[r2SCAN] dialuminium titanium pentaoxide(100) slab (space group Cc): surface energy γ = 1.62 J/m²
[r2SCAN] FeNi15Cu4 (space group P4/n), (001) surface: surface energy γ = 1.83 J/m²
[r2SCAN] K3GdBr6(100) slab (space group P2_1/c): surface energy γ = 0.18 J/m²
[r2SCAN] CaLa2SnO6(10-14) slab (space group R-3) (remark: perhaps lowered by a distortion): surface energy γ = 0.96 J/m²
[r2SCAN+U] Fe3V2O8(AsO4) (space group Cmcm), (132) face: surface energy γ = 0.66 J/m²
[r2SCAN] CoNi (space group R-3m), (10-11) surface: surface energy γ = 2.50 J/m²
[r2SCAN+rVV10] CuHgTeBr(011) slab (space group Pmma): surface energy γ = 0.30 J/m²
[r2SCAN+rVV10] InGaTe2(01-15) slab (space group R3m) (remark: may be polar): surface energy γ = 0.51 J/m²
[r2SCAN] ScMgCu4(331) slab (space group F-43m): surface energy γ = 1.64 J/m²
[r2SCAN+rVV10] yttrium metaborate(101) slab (space group P-1): surface energy γ = 0.74 J/m²
[r2SCAN+rVV10] Ca3SnTe4(001) slab (space group I4/mmm): surface energy γ = 0.43 J/m²
[r2SCAN] Sr10As2Se7 (space group Pnnm), (010) surface (remark: may be polar): surface energy γ = 0.71 J/m²
[r2SCAN] Ta2Co3Ga(10-10) slab (space group P6_3/mmc): surface energy γ = 2.60 J/m²
[r2SCAN] PrCuAl3(100) slab (space group I4mm): surface energy γ = 1.41 J/m²
[r2SCAN+rVV10] KAc2SbTe2(01-11) slab (space group P-3m1): surface energy γ = 0.60 J/m²
[r2SCAN] LaDy5Al6O18 (space group Pmc21), (001) surface: surface energy γ = 1.73 J/m²
[r2SCAN] CaAl3(30-31) slab (space group P6_3/mmc): surface energy γ = 0.93 J/m²
[r2SCAN+rVV10] indium tellurate(01-11) slab (space group P321) (remark: may be polar): surface energy γ = 1.55 J/m²
[r2SCAN] Mg3Zn16AlO(OH)20F19(10-1) slab (space group P1): surface energy γ = 0.72 J/m²
[r2SCAN] Mn2Co3Ni(010) slab (space group Cmmm): surface energy γ = 2.25 J/m²
[PBEsol] V3Se4(21-30) slab (space group P6_3/m): surface energy γ = 0.88 J/m²
[r2SCAN] TiSi2P2SeS (space group Pnma), (100) surface: surface energy γ = 0.03 J/m²
[r2SCAN] Mg3ZnS4(211) slab (space group P-43m): surface energy γ = 0.89 J/m²
[r2SCAN] Sr3SnSeS3(010) slab (space group Pmn2_1): surface energy γ = 0.18 J/m²
[r2SCAN] vanadium(III) nitride(10-11) slab (space group P6_3/mmc): surface energy γ = 2.43 J/m²
[r2SCAN] PbSm2ZrO7(10-1) slab (space group P2/c) (remark: may be polar): surface energy γ = 1.05 J/m²
[r2SCAN] TaPd3 (space group Pmmn), (011) surface: surface energy γ = 2.00 J/m²
[PBEsol] BaCuGe(10-12) slab (space group P6_3/mmc): surface energy γ = 0.67 J/m²
[r2SCAN+rVV10] PbLa3Sb4Se4S8(001) slab (space group P1): surface energy γ = 0.51 J/m²
[r2SCAN] Zr2ZnC(0001) slab (space group P6_3/mmc): surface energy γ = 1.50 J/m²
[r2SCAN+rVV10] tricesium arsenide(10-12) slab (space group P6_3cm) (remark: may be polar): surface energy γ = 0.31 J/m²
[r2SCAN] B2 CoBe(310) slab, no spin: surface energy γ = 3.11 J/m²